Calculated properties

optB88-vdW on rev-vdW-DF2 geometries gives an ordered monolayer of the thiol C8H18S (R-SH → RS* + H*, R = octyl, H* on a surface anion) on bare tetragonal SrTiO3(001), SrO-ended (4.95 × 10¹⁴ molecules/cm², 3 per cell) (remark: this kind of calculation missed its lab check; such changes were mostly too negative; protons moved, so the layer isn't quite the equation's product) a coating-induced work function change Δφ from the vacuum level shift under flat-band conditions of 1.94 eV.

optB88-vdW on rev-vdW-DF2 geometries gives an ordered monolayer of the carboxylic acid C9H18O2 (R-COOH → RCOO* + H*, R = octyl, H* on a surface anion) on unfunctionalized MgO(100) (3.25 × 10¹⁴ molecules/cm², 2 per cell) (remark: this kind of calculation missed its lab check; such changes were mostly too negative) a coating-induced work function change Δφ from the vacuum level shift under flat-band conditions of 0.70 eV.

optB88-vdW on rev-vdW-DF2 geometries predicts that an ordered monolayer of the sulfonic acid C4H10O3S (R-SO3H → RSO3* + ½ H2, R = butyl) on bare Au(111) substrate (3.43 × 10¹⁴ molecules/cm², 1 per cell) (remark: this kind of calculation missed its lab check; such changes were mostly too negative; noisy by about 0.05 eV; without the herringbone reconstruction) has a ΔWF upon coating of 0.80 eV.

optB88-vdW on rev-vdW-DF2 geometries gives an ordered monolayer of the carboxylic acid C7HF5O2 (R-COOH → RCOO* + ½ H2, R = pentafluorophenyl) on bare Al(111) substrate (4.15 × 10¹⁴ molecules/cm², 2 per cell) (remark: this kind of calculation missed its lab check; such changes were mostly too negative; noisy by about 0.05 eV; a thicker slab binds a little more weakly) a ΔWF upon coating of 0.32 eV.

rev-vdW-DF2 predicts that an ordered monolayer of the phosphonic acid C11H25O4P (R-PO(OH)2 → RPO3H* + ½ H2, R = 11-hydroxyundecyl) on bare Ni(111) substrate (4.81 × 10¹⁴ molecules/cm², 1 per cell) (remark: this kind of calculation missed its lab check; such changes were mostly too negative) has a ΔWF upon coating of -0.70 eV.

optB88-vdW on rev-vdW-DF2 geometries predicts that an ordered monolayer of the phosphonic acid C10H6F17O3P (R-PO(OH)2 → RPO3H* + ½ H2, R = 1H,1H,2H,2H-perfluorodecyl) on bare Ti(0001) substrate (3.37 × 10¹⁴ molecules/cm², 1 per cell) (remark: this kind of calculation missed its lab check; r2SCAN+rVV10's magnetism here may be an artefact; such changes were mostly too negative; noisy by about 0.05 eV; a packing with broken molecules is lower, so the layer may not last; without spin, though the layer may be magnetic) has a ΔWF upon coating of -1.07 eV.

rev-vdW-DF2 gives an ordered monolayer of the amine C8H19N (R-NH2 → RNH2*, R = octyl) on unfunctionalized RuO2(110) (2.55 × 10¹⁴ molecules/cm², 1 per cell) (remark: this kind of calculation missed its lab check; r2SCAN+rVV10's magnetism here may be an artefact; such changes were mostly too negative; without spin, though the layer may be magnetic) a ΔWF upon coating of -1.79 eV.

optB88-vdW on rev-vdW-DF2 geometries gives an ordered monolayer of the alkyne C12H5F17 (R-C≡CH → RCC* + ½ H2, R = 1H,1H,2H,2H-perfluorodecyl) on bare Ru(0001) substrate (3.17 × 10¹⁴ molecules/cm², 2 per cell) (remark: this kind of calculation missed its lab check; such changes were mostly too negative; noisy by about 0.05 eV) a ΔWF upon coating of 0.36 eV.

r2SCAN+rVV10 on rev-vdW-DF2 geometries gives an ordered monolayer of the phosphonic acid C8H19O3P (R-PO(OH)2 → RPO3H* + ½ H2, R = octyl) on bare Rh(111) substrate (4.6 × 10¹⁴ molecules/cm², 2 per cell) (remark: this kind of calculation missed its lab check; such changes were mostly too negative) a ΔWF upon coating of -1.48 eV.

optB88-vdW on rev-vdW-DF2 geometries gives an ordered monolayer of the phosphonic acid C11H23O3P (R-PO(OH)2 → RPO3H* + H*, R = undec-10-enyl, H* on a surface anion) on uncoated rutile-phase SnO2(110) (2.33 × 10¹⁴ molecules/cm², 1 per cell) (remark: this kind of calculation missed its lab check; sensitive to the slab's thickness; such changes were mostly too negative; protons moved, so the layer isn't quite the equation's product) a coating-induced work function change Δφ from the vacuum level shift under flat-band conditions of -1.14 eV.

BEEF-vdW on rev-vdW-DF2 geometries gives an ordered monolayer of the aminosilane C10H16F9NSi (O-H* + R-SiMe2(NMe2) → O-SiMe2R* + HNMe2, R = 1H,1H,2H,2H-perfluorohexyl) on hydroxylated α-quartz SiO2(0001) (9.7 geminal silanols/nm²) (2.44 × 10¹⁴ molecules/cm², 2 per cell) (remark: this kind of calculation missed its lab check; such changes were mostly too negative) a coating-induced work function change Δφ from the vacuum level shift under flat-band conditions of 0.00 eV.

rev-vdW-DF2 gives an ordered monolayer of the phosphonic acid C18H39O3P (R-PO(OH)2 → RPO3H* + H*, R = octadecyl, H* on a surface anion) on bare (010) facet of the β polymorph of Ga2O3 (4.37 × 10¹⁴ molecules/cm², 3 per cell) (remark: this kind of calculation missed its lab check; such changes were mostly too negative; protons moved, so the layer isn't quite the equation's product) a coating-induced work function change Δφ from the vacuum level shift under flat-band conditions of -1.13 eV.

rev-vdW-DF2 predicts that an ordered monolayer of the carboxylic acid C13H26O2 (R-COOH → RCOO* + ½ H2, R = dodecyl) on bare TiC(100) (4.29 molecules per nm², 2 per cell) (remark: this kind of calculation missed its lab check; such changes were mostly too negative) has a ΔWF upon coating of -0.50 eV.

r2SCAN+rVV10 on rev-vdW-DF2 geometries predicts that an ordered monolayer of the phosphonic acid C8H19O3P (R-PO(OH)2 → RPO3* + H2, R = octyl) on bare RuAl(110) (3.99 molecules per nm², 1 per cell) (remark: this kind of calculation missed its lab check; r2SCAN+rVV10's magnetism here may be an artefact; such changes were mostly too negative) has a ΔWF upon coating of -1.32 eV.

BEEF-vdW on rev-vdW-DF2 geometries gives an ordered monolayer of the thiol C10H5F17S (R-SH → RS* + ½ H2, R = 1H,1H,2H,2H-perfluorodecyl) on bare CoSi2(111), ending in a Si-Co-Si trilayer (3.28 × 10¹⁴ molecules/cm², 2 per cell) (remark: this kind of calculation missed its lab check; such changes were mostly too negative) a ΔWF upon coating of -0.02 eV.

r2SCAN+rVV10 on rev-vdW-DF2 geometries predicts that an ordered monolayer of the sulfonic acid C18H38O3S (R-SO3H → RSO3* + ½ H2, R = octadecyl) on bare Ta(110) (4.35 molecules per nm², 1 per cell) (remark: this kind of calculation missed its lab check; such changes were mostly too negative) has a ΔWF upon coating of -3.69 eV.

r2SCAN+rVV10 on rev-vdW-DF2 geometries gives an ordered monolayer of the sulfonic acid C10H5F17O3S (R-SO3H → RSO3* + ½ H2, R = 1H,1H,2H,2H-perfluorodecyl) on unfunctionalized TiN(100) (3.2 × 10¹⁴ molecules/cm², 2 per cell) (remark: this kind of calculation missed its lab check; such changes were mostly too negative) a ΔWF upon coating of 2.30 eV.

BEEF-vdW on rev-vdW-DF2 geometries gives an ordered monolayer of the alcohol C4H10O (R-OH → RO* + ½ H2, R = butyl) on bare Mo(110) (4.77 molecules per nm², 1 per cell) (remark: this kind of calculation missed its lab check; such changes were mostly too negative) a ΔWF upon coating of -2.01 eV.

rev-vdW-DF2 gives an ordered monolayer of the sulfonic acid C10H5F17O3S (R-SO3H → RSO3* + H*, R = 1H,1H,2H,2H-perfluorodecyl, H* on a surface anion) on bare (101) surface of anatase TiO2 (2.07 × 10¹⁴ molecules/cm², 2 per cell) (remark: this kind of calculation missed its lab check; such changes were mostly too negative) a coating-induced work function change Δφ from the vacuum level shift under flat-band conditions of 0.18 eV.

rev-vdW-DF2 gives an ordered monolayer of the thiol C4H10S (R-SH → RS* + H*, R = butyl, H* on a surface anion) on hexagonal La2O3, clean (0001) surface (2.99 × 10¹⁴ molecules/cm², 2 per cell) (remark: this kind of calculation missed its lab check; such changes were mostly too negative; includes a rearrangement of the surface) a coating-induced work function change Δφ from the vacuum level shift under flat-band conditions of -0.42 eV.

rev-vdW-DF2 predicts that an ordered monolayer of the phosphonic acid C11H25O3P (R-PO(OH)2 → RPO3H* + ½ H2, R = undecyl) on bare Ag(111) substrate (4.63 × 10¹⁴ molecules/cm², 1 per cell) (remark: this kind of calculation missed its lab check; such changes were mostly too negative) has a ΔWF upon coating of -0.72 eV.

rev-vdW-DF2 gives an ordered monolayer of the carboxylic acid C8H8O2 (R-COOH → RCOO* + H*, R = benzyl, H* on a surface anion) on adsorbate-free monoclinic WO3(001) surface (3.69 × 10¹⁴ molecules/cm², 2 per cell) (remark: this kind of calculation missed its lab check; such changes were mostly too negative; protons moved, so the layer isn't quite the equation's product) a coating-induced work function change Δφ from the vacuum level shift under flat-band conditions of -2.08 eV.

optB88-vdW on rev-vdW-DF2 geometries gives an ordered monolayer of the carboxylic acid C12H24O3 (R-COOH → RCOO* + ½ H2, R = 11-hydroxyundecyl) on bare Pt(111) (3.75 molecules per nm², 1 per cell) (remark: this kind of calculation missed its lab check; such changes were mostly too negative; noisy by about 0.05 eV) a ΔWF upon coating of -1.66 eV.

BEEF-vdW on rev-vdW-DF2 geometries predicts that an ordered monolayer of the alkene C6H12 (Si-H* + R-CH=CH2 → Si-CH2CH2R*, R = butyl) on H/Si(110) (1 ML, on-top sites) (4.79 × 10¹⁴ molecules/cm², 2 per cell) (remark: this kind of calculation missed its lab check; such changes were mostly too negative) has a coating-induced work function change Δφ from the vacuum level shift under flat-band conditions of -0.68 eV.

BEEF-vdW on rev-vdW-DF2 geometries predicts that an ordered monolayer of the aminosilane C8H21NSi (O-H* + R-SiMe2(NMe2) → O-SiMe2R* + HNMe2, R = butyl) on HfO2(001) (monoclinic), hydroxylated, 7.6 bridging OH·nm⁻² (2.53 × 10¹⁴ molecules/cm², 2 per cell) (remark: this kind of calculation missed its lab check; such changes were mostly too negative) has a coating-induced work function change Δφ from the vacuum level shift under flat-band conditions of -0.27 eV.

optB88-vdW on rev-vdW-DF2 geometries gives an ordered monolayer of the amine C12H27N (R-NH2 → RNH2*, R = dodecyl) on bare Re(0001) substrate (3.81 × 10¹⁴ molecules/cm², 1 per cell) (remark: this kind of calculation missed its lab check; such changes were mostly too negative; noisy by about 0.05 eV) a ΔWF upon coating of -2.68 eV.

BEEF-vdW on rev-vdW-DF2 geometries predicts that an ordered monolayer of the phosphonic acid C12H24F3O3P (R-PO(OH)2 → RPO3H* + ½ H2, R = 12,12,12-trifluorododecyl) on bare Cu(100) substrate (3.16 × 10¹⁴ molecules/cm², 1 per cell) (remark: this kind of calculation missed its lab check; such changes were mostly too negative) has a ΔWF upon coating of -0.37 eV.

r2SCAN+rVV10 on rev-vdW-DF2 geometries predicts that an ordered monolayer of the amine C6H7N (R-NH2 → RNH2*, R = phenyl) on uncoated rutile-phase GeO2(110) (2.8 × 10¹⁴ molecules/cm², 1 per cell) (remark: this kind of calculation missed its lab check; sensitive to the slab's thickness; such changes were mostly too negative) has a coating-induced work function change Δφ from the vacuum level shift under flat-band conditions of -2.35 eV.

BEEF-vdW on rev-vdW-DF2 geometries predicts that an ordered monolayer of the alcohol C10H5F17O (R-OH → RO* + H*, R = 1H,1H,2H,2H-perfluorodecyl, H* on a surface anion) on adsorbate-free monoclinic ZrO2(001) surface (1.86 × 10¹⁴ molecules/cm², 1 per cell) (remark: this kind of calculation missed its lab check; such changes were mostly too negative; the surface may rebuild to a lower form; the reference surface relaxed to a lower form) has a coating-induced work function change Δφ from the vacuum level shift under flat-band conditions of -0.71 eV.

r2SCAN+rVV10 on rev-vdW-DF2 geometries predicts that an ordered monolayer of the thiol C11H25NS (R-SH → RS* + ½ H2, R = 11-aminoundecyl) on bare Co(0001) substrate (5.44 × 10¹⁴ molecules/cm², 2 per cell) (remark: this kind of calculation missed its lab check; such changes were mostly too negative) has a ΔWF upon coating of -1.65 eV.

optB88-vdW on rev-vdW-DF2 geometries predicts that an ordered monolayer of the sulfonic acid C4H10O3S (R-SO3H → RSO3* + H*, R = butyl, H* on a surface anion) on unfunctionalized AlN(10-10) (4.32 × 10¹⁴ molecules/cm², 2 per cell) (remark: this kind of calculation missed its lab check; such changes were mostly too negative) has a coating-induced work function change Δφ from the vacuum level shift under flat-band conditions of -0.24 eV.

rev-vdW-DF2 gives an ordered monolayer of the alcohol C8H18O (R-OH → RO* + H*, R = octyl, H* on a surface anion) on clean wurtzite ZnO(10-10) (3.98 × 10¹⁴ molecules/cm², 2 per cell) (remark: this kind of calculation missed its lab check; such changes were mostly too negative; protons moved, so the layer isn't quite the equation's product) a coating-induced work function change Δφ from the vacuum level shift under flat-band conditions of -0.97 eV.